Simulation summary

## LiBO2 [I-42d], neutral O vacancy, 32-atom cell, from the pure elements
PBEsol+D3 results
remark: doubtful: it includes the strain energy of another functional's geometry
energy of formation: 7.18 eV